Simulation summary

Calculations on the (Lu$_{\mathrm{Hf}}$–S$_{\mathrm{O}}$) defect complex in monoclinic HfO$_2$ (No. 14) (lowest-energy structure taken separately for each charge) with HSE06 hybrid DFT (remark: not checked against measurements) yield a lowest principal value of the elastic dipole tensor for q = -1, E$_F$ = E$_{VBM}$ (positive = expansive) of 0.5 eV, an intermediate principal double-force moment of the defect (elastic dipole, positive = expansive), charge -1, Fermi level at the top of the valence band of 15.3 eV and a maximum eigenvalue of the elastic dipole tensor P$_{ij}$ for q = -1 and E$_F$ = E$_{VBM}$ (positive = expansive) of 29.2 eV.